When VCoNiSi3 (space group R3m) (uniaxial strain ε = +3.6% along [0001]) is calculated with PBEsol, the N(E) within ~0.4 eV of EF is 0.513 states/eV per atom, the E_strain is 13.49 meV atom⁻¹ and the uniaxial tensile stress (negative in compression) is 8.989 GPa.
We ran rev-vdW-DF2 on WTiMo2Te8 (space group Cm) (biaxially strained by +0.5% in the (100) plane) and found that its N(E) within ~0.4 eV of EF is 0.435 states/eV per atom, its E_strain is 0.409 meV atom⁻¹ and its mean biaxial stress (tension positive) is 0.596 GPa.
When C14 TiCr2 (space group P63/mmc) is calculated with rVV10, the N(E) within ~0.4 eV of EF is 0.780 states/eV per atom.
We ran WC on ordered Hf0.25Ti0.75Si2 (space group C222) and found that its N(E) within ~0.4 eV of EF is 0.334 states/eV per atom.
We ran PBE+D4 on As8Te9 (space group R-3m) (-1% biaxial strain in the (0001) plane) and found that its N(E) within ~0.4 eV of EF is 0.183 states/eV per atom.
When ordered Ta0.5Nb0.5N (space group Pm) (uniaxial strain ε = -2% along [100]) is calculated with PBEsol, the N(E) within ~0.4 eV of EF is 0.139 states/eV per atom, the E_strain is 6.297 meV atom⁻¹ and the uniaxial tensile stress (negative in compression) is -8.780 GPa.
When Ti4CrMoN6 (space group C2/m) is calculated with PBEsol, the N(E) within ~0.4 eV of EF is 0.458 states/eV per atom, the spin polarization near the Fermi level is 4.74 % and the largest on-site spin moment is 1.759 μ_B.
When TiMoRu2Si2 (space group Pmc21) (in the unit cell of TiMoCo2Si2) is calculated with LDA, the N(E) within ~0.4 eV of EF is 0.706 states/eV per atom.
We ran rev-vdW-DF2 on NbMo3S7Se (space group P3m1) (biaxially strained by -1% in the (0001) plane) and found that its N(E) within ~0.4 eV of EF is 0.189 states/eV per atom.
When TiReS2Se2 (space group Pm) (biaxially strained by +1% in the (001) plane) is calculated with PBE+D3(BJ), the N(E) within ~0.4 eV of EF is 0.494 states/eV per atom, the E_strain is 1.519 meV atom⁻¹ and the mean biaxial stress (tension positive) is 1.482 GPa.
When WReS3Se (space group Cm) is calculated with PBE+D3(BJ), the N(E) within ~0.4 eV of EF is 0.395 states/eV per atom.
We ran PBE+D3 on Ge8Si7C (space group Cm) (-2.4% uniaxial strain along [001]) and found that its N(E) within ~0.4 eV of EF is 0.082 states/eV per atom.
When SbB5P6 (space group Cm) is calculated with PBE+SOC, the N(E) within ~0.4 eV of EF is 0.155 states/eV per atom.
When Hf3Nb2Se10 (space group I4/mmm) is calculated with PBEsol, the N(E) within ~0.4 eV of EF is 0.778 states/eV per atom.
When CoNi4Si10 (space group I4/m) (+1.5% shear strain between [001] and [100]) is calculated with rSCAN, the N(E) within ~0.4 eV of EF is 0.201 states/eV per atom.
When Ru5NiGe3Si3 (space group Imm2) (uniaxial strain ε = +2.4% along [010]) is calculated with rSCAN, the N(E) within ~0.4 eV of EF is 0.396 states/eV per atom.
We ran rev-vdW-DF2 on NbW2MoS8 (space group P3m1) (at 4 GPa) (remark: doubtful) and found that its N(E) within ~0.4 eV of EF is 0.188 states/eV per atom.
When one-dimensional long-period superstructure PdCu3 (space group P4/mmm) (P = 1.5 GPa) is calculated with vdW-DF-C09, the N(E) within ~0.4 eV of EF is 0.283 states/eV per atom.
We ran PBEsol on TiTa8AlC6 (space group P-6m2) (+2.4% (0001) biaxial strain, out-of-plane dimension fixed) and found that its N(E) within ~0.4 eV of EF is 0.480 states/eV per atom, its spin polarization near the Fermi level is 2.59 %, its largest on-site spin moment is 0.193 μ_B, its E_strain is 26.94 meV atom⁻¹ and its mean biaxial stress (tension positive) is 13.39 GPa.
We ran r2SCAN+rVV10 on TaMo3S5Te3 (space group Pm) (biaxially strained by -1.2% in the (001) plane) and found that its N(E) within ~0.4 eV of EF is 0.259 states/eV per atom.
When HfWC2 (space group R-3m) is calculated with TPSS, the N(E) within ~0.4 eV of EF is 0.280 states/eV per atom.
When Pt4Se5Te3 (space group P3m1) is calculated with LDA, the N(E) within ~0.4 eV of EF is 0.347 states/eV per atom.
We ran PBEsol on VCo2NiSi2 (space group P21/m) and found that its N(E) within ~0.4 eV of EF is 0.872 states/eV per atom.
When NbW3Se6Te2 (space group Pm) (uniaxial strain ε = +0.8% along [010]) is calculated with WC (remark: doubtful), the N(E) within ~0.4 eV of EF is 0.277 states/eV per atom.